Computed values

[Boltzmann equation in PET-MAD, on a structure that the potential relaxed and DFT didn't] BaCd2Sb2 (P-3m1), temperature: 300: fractional contribution of the wave-like channel to κph at T = 300 K from the BTE using a machine-learning potential (MLP) = 4 %, fractional four-phonon scattering rate Γ4/Γ_tot of heat-carrying phonons at 300 K from the Boltzmann transport equation (BTE) using an ML interatomic potential = 9 %, phonon MFP at 50% of cumulative κL at 300 K from the Boltzmann transport equation with an MLIP = 37.6 nm
[Boltzmann equation in PET-MAD, on a structure that the potential relaxed and DFT didn't] K₂Mg(CO₃)₂ (R3̄m), temperature: 300: fractional contribution of the wave-like channel to κph at T = 300 K from the BTE using a machine-learning potential (MLP) = 15 %, fractional four-phonon scattering rate Γ4/Γ_tot of heat-carrying phonons at 300 K from the Boltzmann transport equation (BTE) using an ML interatomic potential = 33 %, phonon MFP at 50% of cumulative κL at 300 K from the Boltzmann transport equation with an MLIP = 7.0 nm, aa component of the lattice thermal conductivity tensor at 300 K (phonon Boltzmann equation, ML interatomic potential) = 3.18 W/(m·K), BTE-calculated LTC along the b axis at 300 K using a machine-learning force field (MLFF) = 3.18 W/(m·K), κL,c(300 K) from MLIP + phonon BTE = 1.91 W/(m·K)
[Boltzmann equation in PET-MAD, on a structure that the potential relaxed and DFT didn't] HgB₂O₃F₂ (Cm), temperature: 300: fractional contribution of the wave-like channel to κph at T = 300 K from the BTE using a machine-learning potential (MLP) = 5 %, fractional four-phonon scattering rate Γ4/Γ_tot of heat-carrying phonons at 300 K from the Boltzmann transport equation (BTE) using an ML interatomic potential = 7 %, phonon MFP at 50% of cumulative κL at 300 K from the Boltzmann transport equation with an MLIP = 13.4 nm, aa component of the lattice thermal conductivity tensor at 300 K (phonon Boltzmann equation, ML interatomic potential) = 6.92 W/(m·K), BTE-calculated LTC along the b axis at 300 K using a machine-learning force field (MLFF) = 4.87 W/(m·K), κL,c(300 K) from MLIP + phonon BTE = 2.74 W/(m·K)
[Boltzmann equation in PET-MAD, on a structure that the potential relaxed and DFT didn't] LaYO₃ (R3c), temperature: 300: fractional contribution of the wave-like channel to κph at T = 300 K from the BTE using a machine-learning potential (MLP) = 4 %, fractional four-phonon scattering rate Γ4/Γ_tot of heat-carrying phonons at 300 K from the Boltzmann transport equation (BTE) using an ML interatomic potential = 4 %, phonon MFP at 50% of cumulative κL at 300 K from the Boltzmann transport equation with an MLIP = 81.6 nm, aa component of the lattice thermal conductivity tensor at 300 K (phonon Boltzmann equation, ML interatomic potential) = 7.54 W/(m·K), BTE-calculated LTC along the b axis at 300 K using a machine-learning force field (MLFF) = 7.54 W/(m·K), κL,c(300 K) from MLIP + phonon BTE = 6.08 W/(m·K)
[Boltzmann equation in PET-MAD, on a structure that the potential relaxed and DFT didn't] Cs₂Sr₂BiAs (P4mm), temperature: 300: fractional contribution of the wave-like channel to κph at T = 300 K from the BTE using a machine-learning potential (MLP) = 6 %, fractional four-phonon scattering rate Γ4/Γ_tot of heat-carrying phonons at 300 K from the Boltzmann transport equation (BTE) using an ML interatomic potential = 15 %, phonon MFP at 50% of cumulative κL at 300 K from the Boltzmann transport equation with an MLIP = 10.1 nm, aa component of the lattice thermal conductivity tensor at 300 K (phonon Boltzmann equation, ML interatomic potential) = 1.04 W/(m·K), BTE-calculated LTC along the b axis at 300 K using a machine-learning force field (MLFF) = 1.04 W/(m·K), κL,c(300 K) from MLIP + phonon BTE = 0.48 W/(m·K)